{"formula": "HCN* → CN* + H* step on Al-terminated D0₂₃-ZrAl3(110)", "xc": "rev-vdW-DF2", "remark": "this method missed its lab check", "activation energy from the adsorbed reactant [eV]": 1.09, "transition-state energy referenced to the vapor-phase reactant [eV]": -0.78}
{"formula": "zinc-blende boron nitride", "case": "substitutional Er impurity at the B site, each chemical potential set to the energy per atom of the pure element", "xc": "r2SCAN with HSE06 band edges", "remark": "not converged with the cell's size; the guest's 4f shell is frozen; not checked against measurements", "formation energy ΔEf with the Fermi level at the center of the bandgap [eV]": 9.37, "favoured charge state with the Fermi energy at the middle of the band gap [e]": 0.00}
{"formula": "gaseous Mo(NH2)4", "case": "name: tetraamidomolybdenum", "xc": "G0W0@ωB97X-D3(BJ)//ωB97X-D3(BJ)", "remark": "not checked against measurements", "binding energy of the occupied level numbered 1 from the HOMO, degenerate sets counted once [eV]": 5.9, "binding energy of the occupied level numbered 2 from the HOMO, degenerate sets counted once [eV]": 9.0, "binding energy of the occupied level numbered 3 from the HOMO, degenerate sets counted once [eV]": 9.5, "binding energy of the occupied level numbered 4 from the HOMO, degenerate sets counted once [eV]": 10.7, "binding energy of the occupied level numbered 5 from the HOMO, degenerate sets counted once [eV]": 12.8, "binding energy of the occupied level numbered 6 from the HOMO, degenerate sets counted once [eV]": 13.0}
{"formula": "reaction RhCp(CO)2* + O* → RhCp(CO)* + CO2* on Rh(100)", "xc": "optB88-vdW//rev-vdW-DF2", "remark": "this method puts whole depositions too far uphill; an adsorbate's ring lies on the surface, and has nearly left its metal; a ligand is bound by another atom than usual", "reaction energy with each species adsorbed separately [eV]": 0.32}
{"formula": "uncoated AlN(10-10) substrate", "case": "ordered monolayer of the carboxylic acid C12H22O2 (R-COOH → RCOO* + H*, R = undec-10-enyl, H* on a surface anion)", "xc": "optB88-vdW on rev-vdW-DF2 geometries", "remark": "not checked against measurements; a small difference, which magnifies errors", "differential reaction energy per molecule from 2.59 to 3.24 molecules/nm² (negative = favorable) [eV]": -5.9, "differential reaction energy per molecule from 3.24 to 4.32 molecules/nm² (negative = favorable) [eV]": -3.5}
{"formula": "amorphous InGaZnO_x (In/Ga/Zn molar ratio 3/2/1)", "case": "In atom (bonded to 5 O at 2.03 to 2.29 Å), defect-free, melt-quenched sample 6", "xc": "HSE06 on r2SCAN geometries", "remark": "such values missed their lab check, which had only other elements; a learned potential made the glass", "C_Q(¹¹⁵In) [MHz]": 187}
{"formula": "beta-silicon nitride", "sg": "P6_3/m, #176", "case": "N vacancy next to a substitutional C impurity at the Si site, 3-fold Si-coordinated N site, mean distance 1.74 Å, total magnetic moment 1 μB for q = -2 and 0 μB for q = -3, metastable configuration for q = -3", "xc": "HSE06 + one-dimensional multiphonon theory", "remark": "the same atoms are lower as another defect; the repulsion is overstated; such values missed their lab check badly, and real capture can be far faster", "direct nonradiative multiphonon electron capture cross section at T = 300 K, initial charge state -2 [cm²]": 2e-21, "direct nonradiative multiphonon electron capture cross section at T = 150 K, initial charge state -2 [cm²]": 3.1e-23, "direct nonradiative multiphonon electron capture cross section at T = 450 K, initial charge state -2 [cm²]": 1.7e-20, "nonradiative electron capture coefficient at 300 K, direct multiphonon emission, for a center initially in charge state -2 [cm³/s]": 2.8e-14, "activation energy of the electron capture cross-section near 300 K, charge state -2 [eV]": 0.15}
{"formula": "baddeleyite-type hafnium oxide", "case": "substitutional W impurity at the Hf site next to a substitutional C impurity at the O site, charge -2, spin 1, on the O site with 4 Hf at a mean 2.20 Å, about C1 symmetry, nucleus: C with 1 W at 2.04 Å and 3 Hf at 2.10 to 2.17 Å, part of the defect, 2.04 Å from the atom with the most spin", "xc": "HSE06", "¹³C Fermi contact term a [MHz]": -11.5, "anisotropic ¹³C HFC A_aniso (A∥ = A_iso + 2A_aniso) [MHz]": -1.70, "integrated spin magnetization in the atom's Voronoi volume [electrons]": 0.085, "net s-electron spin within the atom's projector augmented-wave sphere [electrons]": -0.003, "p-projected spin magnetization within the atom's PAW sphere [electrons]": 0.013}
{"formula": "amorphous InGaZnO_x (In/Ga/Zn molar ratio 4/1/1)", "case": "O atom (bonded to 2 In and 1 Ga; 2.95 Å from the defect) at interstitial H (charge -1; as H on metal; nearest metals Zn at 1.8 Å, In at 1.8 Å, Zn at 3.2 Å, Ga at 3.4 Å and Ga at 3.7 Å)", "xc": "r²SCAN", "remark": "not checked against measurements; a learned potential made the glass; usually not the lowest form at this charge; includes a lasting rearrangement of the glass; without the cell's charged background, about 0.2 eV higher per unit of positive charge; with the core hole its sign may differ", "initial-state O 1s core-level binding energy shift relative to the O average in the defect-free film [eV]": 0.14, "O 1s binding energy shift in the initial-state approximation, relative to the same atom without the defect [eV]": 0.06}
{"formula": "wurtzite gallium nitride", "case": "F interstitial next to a substitutional As impurity at the N site, charge 0, spin 1/2, about Cs symmetry, nucleus: N with 4 Ga at 1.92 to 1.98 Å, 3.17 Å from the atom with the most spin", "xc": "HSE06", "remark": "this charge is never the stable one", "¹⁴N isotropic hyperfine coupling constant [MHz]": 16.2, "dipolar hyperfine coupling T of ¹⁴N (A∥ = A_iso + 2T) [MHz]": 5.30, "¹⁴N nuclear quadrupole coupling constant [MHz]": 0.47, "electric field gradient asymmetry parameter": 0.61, "integrated spin magnetization in the atom's Voronoi volume [electrons]": 0.101, "net s-electron spin within the atom's projector augmented-wave sphere [electrons]": 0.007}
{"formula": "hydroxylated α-cristobalite SiO2(101) with 4.9 single silanols per nm²", "case": "etch step (*O)2SiF2 + HCl(g) + H2O(g) → (*O)SiClF2 + *OH + H2O(g) (HCl breaking the Si-O back bond, with H2O as the proton's relay; once the site has reacted with 1 HF), 1.63 nm² surface cell", "xc": "rev-vdW-DF2//r2SCAN+rVV10", "remark": "not checked against measurements; a proton is already shared or passed in the adsorbed state", "coadsorption energy of the two molecules before reaction (negative = bound) [eV]": -0.95}
{"formula": "gaseous Co(SiCl3)(CO)2", "case": "name: dicarbonyl(trichlorosilyl)cobalt", "xc": "G0W0@ωB97X-D3(BJ)//ωB97X-D3(BJ)", "remark": "not checked against measurements; a ground state's spin is unsure", "binding energy of the occupied level numbered 25 from the HOMO, degenerate sets counted once [eV]": 16.0, "binding energy of the occupied level numbered 26 from the HOMO, degenerate sets counted once [eV]": 16.8, "binding energy of the occupied level numbered 27 from the HOMO, degenerate sets counted once [eV]": 16.8, "binding energy of the occupied level numbered 28 from the HOMO, degenerate sets counted once [eV]": 16.9, "binding energy of the occupied level numbered 29 from the HOMO, degenerate sets counted once [eV]": 17.1, "binding energy of the occupied level numbered 30 from the HOMO, degenerate sets counted once [eV]": 17.2}
{"formula": "GeH(CH3)3 + Al(CH3)3 → Ge(CH3)4 + AlH(CH3)2 (gas-phase ligand exchange)", "xc": "transition-state theory with Eckart tunneling on PW6B95-D3(BJ)//ωB97X-D3(BJ)", "remark": "not checked against measurements", "common logarithm of the high-pressure limiting rate coefficient in cm³ molecule⁻¹ s⁻¹ at 100 °C": -28.4, "common logarithm of the high-pressure limiting rate coefficient in cm³ molecule⁻¹ s⁻¹ at 200 °C": -25.6, "common logarithm of the high-pressure limiting rate coefficient in cm³ molecule⁻¹ s⁻¹ at 300 °C": -23.7, "common logarithm of the high-pressure limiting rate coefficient in cm³ molecule⁻¹ s⁻¹ at 400 °C": -22.4}
{"formula": "O vacancy in the interfacial region between Al2O3 and the In-terminated InP(001) substrate", "case": "5.8 Å into the amorphous Al2O3 from interface 1, the upper cation-terminated (001) face of InP against Al2O3, at a site bonded to 3 Al, Fermi level at the VBM of InP, against O2 molecules", "xc": "HSE06", "remark": "one site in one model; a nearby site is lower; a lower state of another sort isn't counted; not converged with the cell's size; a lower structure may be missing; not checked against measurements", "E^f (q = +2) [eV]": 2.11}
{"formula": "amorphous InGaZnO_x (In/Ga/Zn molar ratio 2/1/3)", "case": "Ga atom (with a share of the trapped electrons; neighbours O at 1.88, 1.93 and 1.96 Å; nearest metal Zn at 2.65 Å; 1.74 Å from the defect) at an O vacancy holding one H (charge -1; as H on metal; the missing O was bonded to 1 In, 1 Ga and 1 Zn; nearest metals Zn at 1.7 Å, Ga at 1.7 Å, In at 2.3 Å, In at 2.8 Å and Zn at 3.2 Å)", "xc": "r²SCAN", "remark": "not checked against measurements; a learned potential made the glass; it may ionize in a larger cell; metals trap two of the electrons, and in HSE06 such forms are almost never as stable as charge +1; without the cell's charged background, about 0.2 eV higher per unit of positive charge; with the core hole its sign may differ", "initial-state Ga 1s core-level binding energy shift relative to the Ga average in the defect-free film [eV]": -0.10, "Ga 1s binding energy shift in the initial-state approximation, relative to the same atom without the defect [eV]": 0.04}
{"formula": "interstitial metal atom, Fe, in organosilicate low-k dielectric (SiCOH) with [CH3]/[Si] = 2/3", "case": "defect charge 0, energetically preferred site of each cell, arithmetic mean over cells", "xc": "r²SCAN", "remark": "not checked against measurements; the glass is a bond-switching model", "dissolution energy relative to bulk Fe [eV]": 3.38, "incorporation energy relative to an isolated Fe atom [eV]": -1.25}
{"formula": "clean (110) surface of tungsten", "case": "C atom (in C12H30MoN4; bonded to N and 3 C; one of 2 alike) of reacted Mo(NtBu)2(NMe2)2 (split into C10H24MoN3 (on W) and C2H6N (on W)), coverage 0.67 × 10¹⁴ cm⁻²", "xc": "RPBE ΔSCF on r2SCAN+rVV10 geometries", "remark": "its lab check passed, but had no case like this; other products may be lower", "binding energy of the C 1s photoemission line (zero at the Fermi level, calibrated using one measured line) [eV]": 285.85}
{"formula": "ligand exchange [VO2(C2H4O2)(H2O)3]⁺ + C2H4O2 → [VO2(C2H4O2)2(H2O)2]⁺ + H2O in water", "case": "ligand, in any protonation state: acetate", "xc": "DLPNO-CCSD(T)/CBS//B3LYP-D4 plus ωB97M-V/SMD solvation with no outer waters", "remark": "not checked against measurements, and ωB97M-V/SMD's mean absolute error on binding constants is 9.3 log units", "log K value for the reaction at 25 °C": -3.3}
{"formula": "monoclinic zirconia", "case": "H interstitial next to a substitutional Cl impurity at the O site, q = +1, S = 1/2, 3-fold coordinated O site with a mean Zr–O distance of 2.09 Å, approximate C1 symmetry", "xc": "HSE06", "remark": "this charge is never the stable one", "sum of Cl atomic spin populations [electrons]": 0.02, "sum of H atomic spin populations [electrons]": 0.04, "sum of O atomic spin populations [electrons]": 0.25, "sum of Zr atomic spin populations [electrons]": 0.69}
{"formula": "S on O's site near the interface of amorphous Al2O3 on monolayer MoS2", "case": "3.6 Å into the amorphous Al2O3 from interface 1, at a site bonded to 3 Al", "xc": "HISS", "remark": "one site in one model; includes a wider rearrangement of the stack; not converged with the cell's size; the same calculation in HSE06 missed its lab check", "+2/0 transition energy above the valence-band top of single-layer MoS2 [eV]": 0.94}
{"formula": "a single Fe adatom on Re(0001)", "xc": "transition-state theory on PBEsol with r2SCAN+rVV10's prefactor", "remark": "the same calculation in r2SCAN+rVV10 missed its lab check on barriers", "per-path rate constant for hopping in the lowest-barrier direction at 25 °C [s⁻¹]": 1.1e+08, "per-path rate constant for hopping in the lowest-barrier direction at 100 °C [s⁻¹]": 8.4e+08, "per-path rate constant for hopping in the lowest-barrier direction at 250 °C [s⁻¹]": 8.4e+09, "per-path rate constant for hopping in the lowest-barrier direction at 400 °C [s⁻¹]": 3e+10}
{"formula": "a-Ga-Zn-O (cation ratio Ga:Zn = 1:5)", "case": "O atom (bonded to 4 Zn; to 3 Zn without the defect; 2.68 Å from the defect) at interstitial H (charge -1; as H on metal; nearest metals Zn at 1.7 Å, Zn at 1.7 Å, Zn at 2.2 Å, Zn at 2.8 Å and Zn at 3.4 Å)", "xc": "HSE06 on r2SCAN geometries", "remark": "such values missed their lab check; a learned potential made the glass; usually not the lowest form at this charge", "nuclear quadrupole coupling constant C_Q of ¹⁷O [MHz]": 2.55}
{"formula": "a-Ga-Zn-O (cation ratio Ga:Zn = 1:2)", "case": "Zn atom (bonded to 3 O; to 4 O without the defect; 2.52 Å from the defect) at an O vacancy holding one H (charge +1; as H on metal; the missing O was bonded to 1 Ga and 3 Zn; nearest metals Ga at 1.9 Å, Zn at 2.0 Å, Zn at 2.5 Å, Zn at 2.6 Å and Zn at 3.5 Å)", "xc": "r²SCAN", "remark": "not checked against measurements; a learned potential made the glass; without the cell's charged background, about 0.2 eV higher per unit of positive charge; with the core hole its sign may differ", "initial-state Zn 1s core-level binding energy shift relative to the Zn average in the defect-free film [eV]": 0.64, "Zn 1s binding energy shift in the initial-state approximation, relative to the same atom without the defect [eV]": 0.31}
{"formula": "CH3CH(CH3)OH* → CH3C(CH3)OH* + H* on Ru(0001) precovered with 2.0 CH2CHCHCH2/nm²", "case": "surface cell area 1.02 nm²", "xc": "harmonic transition-state theory on r2SCAN+rVV10//rev-vdW-DF2", "remark": "the same calculation in rev-vdW-DF2 missed its lab check on clean surfaces' barriers; may be too fast, as any rise to the separated fragments isn't counted", "log10(k1/s⁻¹), forward step, T = 200 °C": 4.4, "log10(k1/s⁻¹), forward step, T = 300 °C": 5.8, "log10(k1/s⁻¹), forward step, T = 400 °C": 6.8}
{"formula": "antipolar orthorhombic (Pbca) HfO2 where Mg occupies 3.12% of the cation sites and the O sublattice has 1.56% compensating and 1.56% uncompensated vacancies", "case": "unstressed, disorder represented by a single Hf31MgO62 quasirandom cell", "xc": "r2SCAN+rVV10", "remark": "not checked against measurements", "total energy relative to the ferroelectric orthorhombic phase (Pca21) [meV per formula unit]": -14.3}
{"formula": "Si dangling bond (backed by three O) near the interface of SiO2 on Si(001) under 1.5% biaxial compression", "case": "3.6 Å into the amorphous SiO2 from interface 2, total charge 0, reaction: Si• + H2 → Si-H + H", "xc": "RPBE + transition-state theory with a kT/h prefactor", "remark": "one path at one site in one model; the same calculation in HSE06 missed its lab check", "log10 of the forward rate constant (s⁻¹) from the ZPE-corrected barrier at 125 °C": 7.5, "log10 of the forward rate constant (s⁻¹) from the ZPE-corrected barrier at 400 °C": 9.9}
{"formula": "amorphous InGaZnO_x (In/Ga/Zn molar ratio 1/4/1)", "case": "O atom (bonded to 1 In and 2 Ga; 2.72 Å from the defect) at an O vacancy holding two H (charge 0; as two H on metals; the missing O was bonded to 3 Ga and 1 Zn; nearest metals Ga at 1.7 Å, Ga at 2.0 Å, Ga at 2.4 Å, Zn at 2.7 Å and Ga at 3.5 Å)", "xc": "r²SCAN", "remark": "not checked against measurements; a learned potential made the glass; with the core hole its sign may differ", "initial-state O 1s core-level binding energy shift relative to the O average in the defect-free film [eV]": 0.12, "O 1s binding energy shift in the initial-state approximation, relative to the same atom without the defect [eV]": 0.23}
{"formula": "the reaction C2H6* → 2 CH3* on Ir(100)", "xc": "optB88-vdW//rev-vdW-DF2", "remark": "not checked against measurements", "reaction energy with each species adsorbed separately [eV]": -0.07}
{"formula": "a-In-Zn-O (cation ratio In:Zn = 5:1)", "case": "In atom (bonded to 6 O; 3.45 Å from the defect) at interstitial H (charge +1; as a hydroxyl; nearest metals In at 2.6 Å, In at 2.7 Å, In at 2.8 Å, In at 2.9 Å and In at 3.1 Å)", "xc": "r²SCAN", "remark": "not checked against measurements; a learned potential made the glass; without the cell's charged background, about 0.2 eV higher per unit of positive charge; with the core hole its sign may differ", "initial-state In 1s core-level binding energy shift relative to the In average in the defect-free film [eV]": -0.33, "In 1s binding energy shift in the initial-state approximation, relative to the same atom without the defect [eV]": 0.07}
{"formula": "H_i near the interface of Al0.25Ga0.75As grown pseudomorphically on GaAs(001)", "case": "5.6 Å into the Al0.25Ga0.75As from interface 1, bonded to 1 As + 1 Ga at charge +1, bonded to 1 Al at charge -1", "xc": "HISS", "remark": "one site in one model; its depth differs with its charge; the same calculation in HSE06 missed its lab check", "effective U for charge state 0 [eV]": -1.00}
{"formula": "gaseous SnCl2(NEt2)", "case": "name: dichloro(diethylamido)tin", "xc": "binary-encounter-Bethe (BEB) theory on G0W0 levels//ωB97X-D3(BJ)", "remark": "not checked against measurements", "electron energy E_max at peak ionization cross section [eV]": 68}
{"formula": "Nb3 cluster on Cu(100)", "case": "lowest-energy isomer identified, without surface reaction", "xc": "PBEsol", "remark": "the same calculation in r2SCAN+rVV10 missed its lab check; the program warned about an electronic state", "binding energy per atom relative to free atoms (positive = bound) [eV]": 6.01}